rhombohedral KNaBeGeF6 (space group R3) by PET-MAD-S 1.6+D3(BJ) (machine-learned potential) → formation enthalpy -2.92 eV per atom
monoclinic Sn3PtSSe7 (space group Cm) by rVV10 (remark: without LO-TO splitting) → highest optical phonon frequency at Γ 273 cm-1
orthorhombic Cu5Fe (space group Cmmm) by WC → net spin moment 0.46 Bohr magnetons per atom
PtAg (space group R-3m), +0.5% biaxial strain in the (0001) plane by r2SCAN → near-Fermi-level density of states (DOS, window half-width ≈ 0.2 eV) 0.639 states/eV per atom, average Fermi velocity 5.651 10⁵ m/s, ΔE vs. the undeformed cell 0.745 meV/atom, mean in-plane stress (negative in compression) 1.522 GPa
monoclinic C2H3AuClN (space group P2_1/m), under 0.5 GPa pressure by r2SCAN+D3(BJ) → calculated bandgap energy 3.56 eV
tetragonal Nb8Al (space group I4/mmm) by PBEsol → atomic volume 17.3 Å^3/atom
rhombohedral GdCuSTe (space group R-3m) by PBEsol+SOC → highest spin moment of any atom 6.704 μB, maximum absolute local orbital moment 0.066 μB
tetragonal Ba2ScFeO6 (space group P4/mmm), parallel magnetic moments by BLYP → atomic volume 13.9 Å^3/atom
orthorhombic Cu2CoS3 (space group Pmmn) by r2SCAN → near-Fermi-level density of states (DOS, window half-width ≈ 0.4 eV) 0.590 states/eV per atom
tetragonal Ti6RuRh (space group I4/mmm) by PBEsol → elastic stiffness constant C33 209.0 GPa, elastic stiffness constant C44 80.27 GPa, ν (Hill average) 0.304, speed of sound (longitudinal, polycrystalline) 6.098 km/s, polycrystalline transverse sound velocity 3.236 km/s, Θ_D (elastic) 433.6 K
trigonal PoBiBr (space group P3m1) by HSE06+D3(BJ) → calculated lowest direct band-gap energy E_dir 1.033 eV
monoclinic MgWSe4 (space group P2/c) by LDA (remark: doubtful: it includes the strain energy of another functional's geometry) → formation enthalpy -0.45 eV per atom
Rh2CoSn (space group I4/mmm) by RPA@PBEsol (remark: doubtful: it includes the strain energy of another functional's geometry) → formation enthalpy -0.29 eV per atom
monoclinic PtAuAg10 (space group Cm), uniaxial ε_[010] = +1.6%, ε_⊥ = 0 by PBEsol → near-Fermi-level density of states (DOS, window half-width ≈ 0.4 eV) 0.297 states/eV per atom, ΔE vs. the undeformed cell 2.737 meV/atom, applied uniaxial stress (σ > 0 for tension) 3.157 GPa
tetragonal Sc4SbS3 (space group I4/mmm) by SOGGA → near-Fermi-level density of states (DOS, window half-width ≈ 0.2 eV) 0.503 states/eV per atom
trigonal Ge3Si2C (space group P3m1), under uniaxial strain of -3% in the [0001] direction by r2SCAN-L → near-Fermi-level density of states (DOS, window half-width ≈ 0.4 eV) 0.102 states/eV per atom
monoclinic C8H10P2 (space group P2_1/c) by rVV10 (remark: without LO-TO splitting) → highest optical phonon frequency at Γ 2993 cm-1
monoclinic TaNb3P4 (space group P2_1/m), under 3 GPa pressure by r2SCAN → near-Fermi-level density of states (DOS, window half-width ≈ 0.4 eV) 0.607 states/eV per atom
trigonal WMo3SSe7 (space group P3m1) by HSE06 → calculated bandgap energy 1.01 eV
TaRu (space group Cmcm) by HSE06 → near-Fermi-level density of states (DOS, window half-width ≈ 0.2 eV) 0.476 states/eV per atom, average Fermi velocity 4.823 10⁵ m/s
La3AgO6 (space group P2/m), on the lattice of La3CuO6 by r2SCAN+rVV10 → calculated bandgap energy 1.46 eV
C6H2B2Cl2O4 (space group P-1), at 1 GPa by r2SCAN+D4 (remark: doubtful) → average electron effective mass 1.84 m_0
rhombohedral MnCo (space group R-3m) by MVS (remark: not the ground state; doubtful) → calculated bandgap energy 0.00 eV
trigonal Hf3Ta2TiN6 (space group P3m1) by MACE-MPA-0 (machine-learned potential) → elastic stiffness constant C44 139.2 GPa, ν (Hill average) 0.269, speed of sound (longitudinal, polycrystalline) 6.281 km/s, polycrystalline transverse sound velocity 3.531 km/s, Θ_D (elastic) 526.7 K
tetragonal MnPt2 (space group I4_1/amd) by PBEsol → formation enthalpy -0.35 eV per atom
trigonal Sn2S3Te (space group P3m1), uniaxial ε_[1-100] = +3%, ε_⊥ = 0 by rev-vdW-DF2 → average nearest-neighbour interatomic distance 2.679 angstrom, d_min(Te–first shell) 2.944 angstrom, d_max from Te to its first coordination shell 2.955 angstrom
triclinic Se2S (space group P1), (001) in-plane biaxial strain of -2.4% by HSE06+D3 → unit cell dimension a 5.704 angstrom, b 5.742 angstrom, c-axis length 5.995 angstrom, D_calc 3.322 g/cm3, average nearest-neighbour interatomic distance 2.207 angstrom, d_min(S–first shell) 2.181 angstrom
rhombohedral CoCrH6 (space group R-3) by HSE06 → net spin moment 0.38 Bohr magnetons per atom
BaAg2MnSe4 (space group I222) by r2SCAN → formation enthalpy -0.84 eV per atom
Hg2SeTe (space group I212121) by SevenNet-l3i5+D3(BJ) (machine-learned potential) → atomic volume 32.1 Å^3/atom
Rb3K2LiP2 (space group R-3m) by PBEsol → atomic volume 31.3 Å^3/atom
YCu3P2 (space group P-3m1) by HSE06 → elastic stiffness constant C33 167.6 GPa, elastic stiffness constant C44 39.01 GPa, ν (Hill average) 0.346, speed of sound (longitudinal, polycrystalline) 5.147 km/s, polycrystalline transverse sound velocity 2.496 km/s, Θ_D (elastic) 338.0 K